Simulation summary

LaPtCd in P-62m, no. 189 by r²SCAN -> shear modulus of elasticity 28 GPa, modulus of elasticity in tension 77 GPa